Calculated properties

Calculations on Cs2SnI6 (dicesium tin hexaiodide) (space group No. 225) with GGA-PBE (remark: doubtful: it includes the strain energy of another functional's geometry) yield a formation enthalpy of -1.04 eV atom⁻¹.
Calculations on a neutral Ge vacancy (site 4 of 5) in Ge5C (space group P-1) (24-atom cell, Ge-rich) with r²SCAN (remark: doubtful: it includes the strain energy of another functional's geometry) yield a defect formation enthalpy ΔHf of 2.26 eV.
Calculations on Sn3Si2GeO12 (space group P2) with GGA-PBE yield an ω_max(Γ) of the simulation cell of 979.1 1/cm.
Calculations on the (100) surface of YZnAsO (space group P4/nmm) (5.9 Å film) with HSE06@PBE yield an ionisation energy of 3.94 eV.
With GGA-PBEsol, we obtain for a (0 1 0) slab of ZnGeN2 (zinc germanium dinitride) (space group No. 14) (9.6 Å film) a surface energy of 1.41 J m⁻².
With GGA-PBEsol, we obtain for a (110) thin film of Li2AgCd (about 9 Å thick, with Cu for the outermost Ag) an average DOS within approximately ±0.2 eV of the Fermi level of 0.532 states/eV per atom.
With r²SCAN, we obtain for the point defect F_S in β-Zr2N2S (1 in 8) a cell parameter a of 3.617 Å, a cell parameter along the c axis of 12.82 Å, a mean distance between the dopant and its 12 nearest neighbours of 2.965 Å and a change in cell volume per atom of -0.378 %.
Calculations on a neutral Si-on-Ni antisite in HfCoNiSi2 (space group I-4m2) (25-atom cell, from the pure elements) with MACE-MPA-0 (machine-learned potential) yield a defect formation enthalpy ΔHf of 1.65 eV.
Calculations on rhombohedral elemental bismuth (11-20) (space group No. 166) (6.8 Å film) with GGA-PBEsol yield an electron affinity χ of 4.35 eV.
With GGA-PBEsol, we obtain for BaPbMoWO8 (space group No. 82) a volume per atom of 15.6 Å^3/atom.
With GGA-PBE, we obtain for layered hexagonal aluminium nitride (10-10) (space group No. 194) (14.3 Å film) an ionisation energy of 4.61 eV. In experiments on AlN (P63mc), the ionisation energy is 9.5 eV (air-exposed epitaxial film, unchanged after sputter and anneal, synchrotron ARUPS).
Calculations on A15 Cr3Ir with rev-vdW-DF2 yield an average DOS within approximately ±0.4 eV of the Fermi level of 1.404 states/eV per atom.
With GGA-PBEsol, we obtain for TaCu (10-10) (space group No. 166) (4.8 Å film) an average distance from each atom to its closest neighbor of 2.568 Å, a film thickness (nucleus to nucleus) of 3.954 Å and a shortest interatomic distance of 2.513 Å.
Calculations on Na2Au (1 0 1) (space group No. 140) (6.5 Å film) with vdW-DF-cx yield an average DOS within approximately ±0.2 eV of the Fermi level of 0.308 states/eV per atom.
Calculations on a (110) thin film of MnFePdSi (about 8 Å thick, with Cu for the outermost Fe) with RPBE yield a work function Φ of 4.45 eV.
With r²SCAN, we obtain for MgPb3Se4 (space group No. 166) a cell parameter a of 4.231 Å and a cell parameter along the c axis of 42.11 Å.
Calculations on Pd2BiSb (space group No. 187) with GGA-PBE yield a cell parameter a of 4.215 Å and a cell parameter along the c axis of 5.778 Å.
With r²SCAN, we obtain for the (001) surface of CoPdSi2 (space group P21) (13.8 Å film) an average DOS within approximately ±0.2 eV of the Fermi level of 0.427 states/eV per atom.
Calculations on the point defect Ge_Al in BAlN2 (space group No. 115) (under -1% of biaxial strain in the (001) plane (on the ordered crystal's own axes), 1 in 8) with GGA-PBEsol yield a cell parameter a of 2.769 Å, a cell parameter along the c axis of 4.153 Å, a mean distance between the dopant and its 4 nearest neighbours of 1.843 Å and a change in cell volume per atom of 0.024 %.
With GGA-PBE, we obtain for the point defect N_C (site 2 of 2) in Hf5Al2C3 (space group No. 166) (1 in 9) a cell parameter a of 3.278 Å, a cell parameter along the c axis of 50.88 Å, a mean distance between the dopant and its 6 nearest neighbours of 2.262 Å and a change in cell volume per atom of -0.826 %.
Calculations on Li3PS2Se2 (1 0 0) (space group No. 113) (12.3 Å film) with GGA-PBE yield an electron affinity χ of 3.98 eV.
With GGA-PBEsol, we obtain for a (0 1 0) slab of scotlandite (lead sulphite) (8.0 Å film) a calculated Eg of 2.54 eV.
With GGA-PBE, we obtain for the neutral point defect H_i in HfZr4C2N3 (space group No. 8) (30-atom cell, from the pure elements) a defect formation enthalpy ΔHf of 1.30 eV.
Calculations on Sc2AlInN4 (space group Pmmm) with GGA-PBE (remark: doubtful: it includes the strain energy of another functional's geometry) yield a formation enthalpy of -1.05 eV atom⁻¹.